First-principles data

Ru (P63/mmc), free-standing 0.61 nm diameter [10-10] nanowire, 10 atoms per repeat, 300 K, current along the wire; PBEsol on rescaled r2SCAN geometries (remark: not checked against measurements; functionals differ widely on its moments); ballistic conductance G$_{b}$: 3.15 G₀; ballistic conductance per unit cross-sectional area: 0.854 ×10¹⁵ S/m²; ballistic conductance per unit area relative to bulk: 0.603; fraction of bulk conductivity at the same constant scattering time: 0.219; G↑/(G↑ + G↓) in the ballistic limit (↑ = majority spin): 45 %
rhodium (Fm$\bar{3}$m, cubic), freestanding 0.43-nm-diameter nanowire oriented along the [111] direction, 7 atoms per unit cell, T = 300 K, transport along the wire axis; PBEsol on rescaled r2SCAN geometries (remark: not checked against measurements; functionals differ widely on its moments; a lower magnetic state may have been missed); ballistic conductance G$_{b}$: 1.09 G₀; ballistic conductance per unit cross-sectional area: 0.585 ×10¹⁵ S/m²; ballistic conductance per unit area relative to bulk: 0.263; fraction of bulk conductivity at the same constant scattering time: 0.122; G↑/(G↑ + G↓) in the ballistic limit (↑ = majority spin): 5.0 %
niobium arsenide (I4$_{1}$md, tetragonal), freestanding 0.81-nm-diameter nanowire oriented along the [100] direction, 10 atoms per unit cell, composition Nb$_{5}$As$_{5}$, T = 300 K, transport along the wire axis; RPBE on rescaled r2SCAN geometries (remark: not checked against measurements; very sensitive to the Fermi level); ballistic quantum conductance at ΔE$_{F}$ = -0.2 eV: 3.22 G₀; ballistic quantum conductance at ΔE$_{F}$ = -0.1 eV: 2.06 G₀; ballistic quantum conductance at ΔE$_{F}$ = +0.1 eV: 3.80 G₀; ballistic quantum conductance at ΔE$_{F}$ = +0.2 eV: 3.96 G₀
Al1 Ir1 (Pm$\bar{3}$m, cubic), freestanding 1.85-nm-diameter nanowire oriented along the [100] direction, 60 atoms per unit cell, composition Al$_{30}$Ir$_{30}$, T = 300 K, transport along the wire axis; PBEsol + non-self-consistent spin-orbit coupling on rescaled r2SCAN geometries (remark: not checked against measurements; the k-mesh may miscount a channel); ballistic quantum conductance at ΔE$_{F}$ = -0.2 eV: 23.5 G₀; ballistic quantum conductance at ΔE$_{F}$ = -0.1 eV: 22.5 G₀; ballistic quantum conductance at ΔE$_{F}$ = +0.1 eV: 21.1 G₀; ballistic quantum conductance at ΔE$_{F}$ = +0.2 eV: 19.0 G₀
tungsten disilicide (I4/mmm, tetragonal), freestanding 1.28-nm-diameter nanowire oriented along the [001] direction, 75 atoms per unit cell, composition W$_{25}$Si$_{50}$, T = 300 K, transport along the wire axis; RPBE on rescaled r2SCAN geometries (remark: not checked against measurements); ballistic conductance G$_{b}$: 9.73 G₀; ballistic conductance per unit cross-sectional area: 0.573 ×10¹⁵ S/m²; ballistic conductance per unit area relative to bulk: 4.02; fraction of bulk conductivity at the same constant scattering time: 2.07
nickel monoaluminide (Pm$\bar{3}$m, cubic), freestanding 1.46-nm-diameter nanowire oriented along the [110] direction, 58 atoms per unit cell, composition Al$_{29}$Ni$_{29}$, T = 300 K, transport along the wire axis; PBEsol on rescaled r2SCAN geometries (remark: not checked against measurements; a slightly lower magnetic state may exist); ballistic quantum conductance at ΔE$_{F}$ = -0.2 eV: 13.3 G₀; ballistic quantum conductance at ΔE$_{F}$ = -0.1 eV: 13.7 G₀; ballistic quantum conductance at ΔE$_{F}$ = +0.1 eV: 16.2 G₀; ballistic quantum conductance at ΔE$_{F}$ = +0.2 eV: 16.4 G₀
Al (Fm-3m), free-standing 1.27 nm diameter [111] nanowire, 55 atoms per repeat, 300 K, current along the wire; PBEsol on rescaled r2SCAN geometries (remark: not checked against measurements); ballistic quantum conductance at ΔE$_{F}$ = -0.2 eV: 11.5 G₀; ballistic quantum conductance at ΔE$_{F}$ = -0.1 eV: 11.4 G₀; ballistic quantum conductance at ΔE$_{F}$ = +0.1 eV: 11.7 G₀; ballistic quantum conductance at ΔE$_{F}$ = +0.2 eV: 14.4 G₀
silver (Fm$\bar{3}$m, cubic), freestanding 0.55-nm-diameter nanowire oriented along the [110] direction, 4 atoms per unit cell, T = 300 K, transport along the wire axis; PBEsol + non-self-consistent spin-orbit coupling on rescaled r2SCAN geometries (remark: not checked against measurements); ballistic quantum conductance at ΔE$_{F}$ = -0.2 eV: 3.00 G₀; ballistic quantum conductance at ΔE$_{F}$ = -0.1 eV: 3.00 G₀; ballistic quantum conductance at ΔE$_{F}$ = +0.1 eV: 3.00 G₀; ballistic quantum conductance at ΔE$_{F}$ = +0.2 eV: 3.00 G₀
Al1 Mo3 (Pm$\bar{3}$n, cubic), freestanding 0.42-nm-diameter nanowire oriented along the [111] direction, 8 atoms per unit cell, composition Al$_{2}$Mo$_{6}$, T = 300 K, transport along the wire axis; PBEsol on rescaled r2SCAN geometries (remark: not checked against measurements; partly reconstructed from the ideal cut; functionals differ widely on its moments; its moments gain little, and may vanish with more k-points; very sensitive to the Fermi level); ballistic conductance G$_{b}$: 0.618 G₀; ballistic conductance per unit cross-sectional area: 0.343 ×10¹⁵ S/m²; ballistic conductance per unit area relative to bulk: 0.690; fraction of bulk conductivity at the same constant scattering time: 0.246; percentage of ballistic conductance from the spin channel that dominates transport: 80 %
copper dialuminide (I4/mcm, tetragonal), freestanding 1.48-nm-diameter nanowire oriented along the [100] direction, 72 atoms per unit cell, composition Al$_{48}$Cu$_{24}$, T = 300 K, transport along the wire axis; RPBE on rescaled r2SCAN geometries (remark: not checked against measurements; partly reconstructed from the ideal cut; the k-mesh may miscount a channel); ballistic quantum conductance at ΔE$_{F}$ = -0.2 eV: 10.9 G₀; ballistic quantum conductance at ΔE$_{F}$ = -0.1 eV: 12.6 G₀; ballistic quantum conductance at ΔE$_{F}$ = +0.1 eV: 11.4 G₀; ballistic quantum conductance at ΔE$_{F}$ = +0.2 eV: 10.6 G₀
gold (Fm$\bar{3}$m, cubic), freestanding 0.87-nm-diameter nanowire oriented along the [100] direction, 14 atoms per unit cell, T = 300 K, transport along the wire axis; RPBE on rescaled r2SCAN geometries (remark: not checked against measurements; partly reconstructed from the ideal cut); ballistic quantum conductance at ΔE$_{F}$ = -0.2 eV: 6.54 G₀; ballistic quantum conductance at ΔE$_{F}$ = -0.1 eV: 7.72 G₀; ballistic quantum conductance at ΔE$_{F}$ = +0.1 eV: 7.37 G₀; ballistic quantum conductance at ΔE$_{F}$ = +0.2 eV: 3.35 G₀
tantalum (Im$\bar{3}$m, cubic), freestanding 0.98-nm-diameter nanowire oriented along the [111] direction, 12 atoms per unit cell, T = 300 K, transport along the wire axis; DFT (r2SCAN) (remark: not checked against measurements; magnetic here, unlike the bulk, perhaps spuriously; functionals differ widely on its moments); ballistic quantum conductance at ΔE$_{F}$ = -0.2 eV: 10.2 G₀; ballistic quantum conductance at ΔE$_{F}$ = -0.1 eV: 10.0 G₀; ballistic quantum conductance at ΔE$_{F}$ = +0.1 eV: 8.60 G₀; ballistic quantum conductance at ΔE$_{F}$ = +0.2 eV: 9.39 G₀
molybdenum (Im$\bar{3}$m, cubic), freestanding 1.71-nm-diameter nanowire oriented along the [110] direction, 65 atoms per unit cell, T = 300 K, transport along the wire axis; PBEsol on rescaled r2SCAN geometries (remark: not checked against measurements; the k-mesh may miscount a channel); ballistic quantum conductance at ΔE$_{F}$ = -0.2 eV: 12.0 G₀; ballistic quantum conductance at ΔE$_{F}$ = -0.1 eV: 15.7 G₀; ballistic quantum conductance at ΔE$_{F}$ = +0.1 eV: 15.2 G₀; ballistic quantum conductance at ΔE$_{F}$ = +0.2 eV: 15.5 G₀
iridium (Fm$\bar{3}$m, cubic), freestanding 1.69-nm-diameter nanowire oriented along the [110] direction, 43 atoms per unit cell, T = 300 K, transport along the wire axis; RPBE on rescaled r2SCAN geometries (remark: not checked against measurements; the k-mesh may miscount a channel); ballistic quantum conductance at ΔE$_{F}$ = -0.2 eV: 47.7 G₀; ballistic quantum conductance at ΔE$_{F}$ = -0.1 eV: 44.2 G₀; ballistic quantum conductance at ΔE$_{F}$ = +0.1 eV: 45.2 G₀; ballistic quantum conductance at ΔE$_{F}$ = +0.2 eV: 40.8 G₀
titanium trialuminide (I4/mmm, tetragonal), freestanding 0.79-nm-diameter nanowire oriented along the [100] direction, D022 structure, 12 atoms per repeat, as Al9Ti3, 300 K, current along the wire; DFT (r2SCAN) (remark: not checked against measurements; magnetic here, unlike the bulk, perhaps spuriously); ballistic conductance G$_{b}$: 1.57 G₀; ballistic conductance per unit cross-sectional area: 0.248 ×10¹⁵ S/m²; ballistic conductance per unit area relative to bulk: 0.450; fraction of bulk conductivity at the same constant scattering time: 0.285; G↑/(G↑ + G↓) in the ballistic limit (↑ = majority spin): 32 %
TaP (I41md), free-standing 0.78 nm diameter [100] nanowire, 10 atoms per repeat, as Ta5P5, 300 K, current along the wire; PBEsol + non-self-consistent spin-orbit coupling on rescaled r2SCAN geometries (remark: not checked against measurements; very sensitive to the Fermi level); ballistic conductance G$_{b}$: 2.33 G₀; ballistic conductance per unit cross-sectional area: 0.386 ×10¹⁵ S/m²; ballistic conductance per unit area relative to bulk: 10.8; fraction of bulk conductivity at the same constant scattering time: 12.6
dinickel silicide (Pnma, orthorhombic), freestanding 0.48-nm-diameter nanowire oriented along the [001] direction, 12 atoms per unit cell, composition Ni$_{8}$Si$_{4}$, T = 300 K, transport along the wire axis; RPBE on rescaled r2SCAN geometries (remark: not checked against measurements; functionals differ widely on its moments; its moments gain little, and may vanish with more k-points); ballistic quantum conductance at ΔE$_{F}$ = -0.2 eV: 2.77 G₀; ballistic quantum conductance at ΔE$_{F}$ = -0.1 eV: 3.14 G₀; ballistic quantum conductance at ΔE$_{F}$ = +0.1 eV: 2.06 G₀; ballistic quantum conductance at ΔE$_{F}$ = +0.2 eV: 2.42 G₀
platinum (Fm$\bar{3}$m, cubic), freestanding 1.95-nm-diameter nanowire oriented along the [110] direction, 55 atoms per unit cell, T = 300 K, transport along the wire axis; r2SCAN on rescaled PBEsol geometries (remark: not checked against measurements; the k-mesh may miscount a channel); ballistic conductance G$_{b}$: 51.1 G₀; ballistic conductance per unit cross-sectional area: 1.31 ×10¹⁵ S/m²; ballistic conductance per unit area relative to bulk: 0.644; fraction of bulk conductivity at the same constant scattering time: 0.434
titanium aluminide (P4/mmm, tetragonal), freestanding 0.78-nm-diameter nanowire oriented along the [001] direction, indices of the four-atom cell, 12 atoms per repeat, as Al6Ti6, 300 K, current along the wire; RPBE on rescaled r2SCAN geometries (remark: not checked against measurements; very sensitive to the Fermi level); ballistic conductance G$_{b}$: 1.92 G₀; ballistic conductance per unit cross-sectional area: 0.307 ×10¹⁵ S/m²; ballistic conductance per unit area relative to bulk: 0.429; fraction of bulk conductivity at the same constant scattering time: 0.234; percentage of ballistic conductance from the spin channel that dominates transport: 50 %
NbP (I41md), free-standing 0.99 nm diameter [100] nanowire, 16 atoms per repeat, as Nb8P8, 300 K, current along the wire; PBEsol on rescaled r2SCAN geometries (remark: not checked against measurements); ballistic conductance G$_{b}$: 3.74 G₀; ballistic conductance per unit cross-sectional area: 0.383 ×10¹⁵ S/m²; ballistic conductance per unit area relative to bulk: 5.94; fraction of bulk conductivity at the same constant scattering time: 2.40; G↑/(G↑ + G↓) in the ballistic limit (↑ = majority spin): 56 %
cobalt aluminide (Pm$\bar{3}$m, cubic), freestanding 1.31-nm-diameter nanowire oriented along the [110] direction, 48 atoms per unit cell, composition Al$_{24}$Co$_{24}$, T = 300 K, transport along the wire axis; RPBE on rescaled PBEsol geometries (remark: not checked against measurements; the k-mesh may miscount a channel); ballistic conductance G$_{b}$: 7.93 G₀; ballistic conductance per unit cross-sectional area: 0.439 ×10¹⁵ S/m²; ballistic conductance per unit area relative to bulk: 1.05; fraction of bulk conductivity at the same constant scattering time: 0.671; G↑/(G↑ + G↓) in the ballistic limit (↑ = majority spin): 49 %
tungsten carbide (P$\bar{6}$m2, hexagonal), freestanding 0.46-nm-diameter nanowire oriented along the [10$\bar{1}$0] direction, 8 atoms per unit cell, composition W$_{4}$C$_{4}$, T = 300 K, transport along the wire axis; PBEsol on rescaled r2SCAN geometries (remark: not checked against measurements; partly reconstructed from the ideal cut; gapped, so only thermal carriers conduct and the value is very unsure); ballistic conductance G$_{b}$: 0.0012 G₀; ballistic conductance per unit cross-sectional area: 0.0005 ×10¹⁵ S/m²; ballistic conductance per unit area relative to bulk: 0.0018; fraction of bulk conductivity at the same constant scattering time: 0.0005
tungsten (Im$\bar{3}$m, cubic), freestanding 0.47-nm-diameter nanowire oriented along the [111] direction, 3 atoms per unit cell, T = 300 K, transport along the wire axis; PBEsol + non-self-consistent spin-orbit coupling on rescaled r2SCAN geometries (remark: not checked against measurements; functionals differ widely on its moments); ballistic quantum conductance at ΔE$_{F}$ = -0.2 eV: 5.03 G₀; ballistic quantum conductance at ΔE$_{F}$ = -0.1 eV: 6.00 G₀; ballistic quantum conductance at ΔE$_{F}$ = +0.1 eV: 6.84 G₀; ballistic quantum conductance at ΔE$_{F}$ = +0.2 eV: 5.54 G₀
osmium (P6$_{3}$/mmc, hexagonal), freestanding 1.24-nm-diameter nanowire oriented along the [0001] direction, 37 atoms per unit cell, T = 300 K, transport along the wire axis; DFT (r2SCAN) (remark: not checked against measurements; magnetic here, unlike the bulk, perhaps spuriously; functionals differ widely on its moments; the k-mesh may miscount a channel); ballistic quantum conductance at ΔE$_{F}$ = -0.2 eV: 13.1 G₀; ballistic quantum conductance at ΔE$_{F}$ = -0.1 eV: 11.2 G₀; ballistic quantum conductance at ΔE$_{F}$ = +0.1 eV: 10.2 G₀; ballistic quantum conductance at ΔE$_{F}$ = +0.2 eV: 11.2 G₀
Al1 Pt1 (P2$_{1}$3, cubic), freestanding 0.46-nm-diameter nanowire oriented along the [110] direction, 8 atoms per unit cell, composition Al$_{4}$Pt$_{4}$, T = 300 K, transport along the wire axis; PBEsol + non-self-consistent spin-orbit coupling on rescaled r2SCAN geometries (remark: not checked against measurements; partly reconstructed from the ideal cut; gapped, so only thermal carriers conduct and the value is very unsure); ballistic conductance G$_{b}$: 0.103 G₀; ballistic conductance per unit cross-sectional area: 0.0475 ×10¹⁵ S/m²; ballistic conductance per unit area relative to bulk: 0.238; fraction of bulk conductivity at the same constant scattering time: 0.143
nickel disilicide (Fm$\bar{3}$m, cubic), freestanding 0.43-nm-diameter nanowire oriented along the [100] direction, 6 atoms per unit cell, composition Ni$_{2}$Si$_{4}$, T = 300 K, transport along the wire axis; PBEsol on rescaled r2SCAN geometries (remark: not checked against measurements; partly reconstructed from the ideal cut; gapped, so only thermal carriers conduct and the value is very unsure); ballistic conductance G$_{b}$: 0.0987 G₀; ballistic conductance per unit cross-sectional area: 0.0526 ×10¹⁵ S/m²; ballistic conductance per unit area relative to bulk: 0.0953; fraction of bulk conductivity at the same constant scattering time: 0.0316
nickel monosilicide (Pnma, orthorhombic), freestanding 0.47-nm-diameter nanowire oriented along the [001] direction, 8 atoms per unit cell, composition Ni$_{4}$Si$_{4}$, T = 300 K, transport along the wire axis; PBEsol on rescaled r2SCAN geometries (remark: not checked against measurements); ballistic quantum conductance at ΔE$_{F}$ = -0.2 eV: 1.39 G₀; ballistic quantum conductance at ΔE$_{F}$ = -0.1 eV: 2.21 G₀; ballistic quantum conductance at ΔE$_{F}$ = +0.1 eV: 2.29 G₀; ballistic quantum conductance at ΔE$_{F}$ = +0.2 eV: 1.83 G₀
copper (Fm$\bar{3}$m, cubic), freestanding 0.45-nm-diameter nanowire oriented along the [100] direction, 5 atoms per unit cell, T = 300 K, transport along the wire axis; RPBE on rescaled r2SCAN geometries (remark: not checked against measurements; very sensitive to the Fermi level); ballistic conductance G$_{b}$: 1.59 G₀; ballistic conductance per unit cross-sectional area: 0.733 ×10¹⁵ S/m²; ballistic conductance per unit area relative to bulk: 0.697; fraction of bulk conductivity at the same constant scattering time: 0.381
RhAl (Pm-3m), free-standing 0.44 nm diameter [111] nanowire, 6 atoms per repeat, as Al3Rh3, 300 K, current along the wire; PBEsol on rescaled r2SCAN geometries (remark: not checked against measurements; its moments gain little, and may vanish with more k-points); ballistic quantum conductance at ΔE$_{F}$ = -0.2 eV: 1.39 G₀; ballistic quantum conductance at ΔE$_{F}$ = -0.1 eV: 1.73 G₀; ballistic quantum conductance at ΔE$_{F}$ = +0.1 eV: 2.08 G₀; ballistic quantum conductance at ΔE$_{F}$ = +0.2 eV: 2.00 G₀
MoP (P-6m2), free-standing 0.95 nm diameter [2-1-10] nanowire, 16 atoms per repeat, as Mo8P8, 300 K, current along the wire; PBEsol on rescaled r2SCAN geometries (remark: not checked against measurements); ballistic quantum conductance at ΔE$_{F}$ = -0.2 eV: 6.36 G₀; ballistic quantum conductance at ΔE$_{F}$ = -0.1 eV: 5.12 G₀; ballistic quantum conductance at ΔE$_{F}$ = +0.1 eV: 5.75 G₀; ballistic quantum conductance at ΔE$_{F}$ = +0.2 eV: 5.39 G₀
ruthenium aluminide (Pm$\bar{3}$m, cubic), freestanding 1.17-nm-diameter nanowire oriented along the [100] direction, 24 atoms per unit cell, composition Al$_{12}$Ru$_{12}$, T = 300 K, transport along the wire axis; DFT (r2SCAN) (remark: not checked against measurements; magnetic here, unlike the bulk, perhaps spuriously; functionals differ widely on its moments); ballistic conductance G$_{b}$: 13.9 G₀; ballistic conductance per unit cross-sectional area: 1.01 ×10¹⁵ S/m²; ballistic conductance per unit area relative to bulk: 0.794; fraction of bulk conductivity at the same constant scattering time: 0.613; G↑/(G↑ + G↓) in the ballistic limit (↑ = majority spin): 45 %
titanium nitride (Fm$\bar{3}$m, cubic), freestanding 0.75-nm-diameter nanowire oriented along the [110] direction, 14 atoms per unit cell, composition Ti$_{7}$N$_{7}$, T = 300 K, transport along the wire axis; PBEsol on rescaled r2SCAN geometries (remark: not checked against measurements); ballistic quantum conductance at ΔE$_{F}$ = -0.2 eV: 3.29 G₀; ballistic quantum conductance at ΔE$_{F}$ = -0.1 eV: 2.91 G₀; ballistic quantum conductance at ΔE$_{F}$ = +0.1 eV: 2.73 G₀; ballistic quantum conductance at ΔE$_{F}$ = +0.2 eV: 3.24 G₀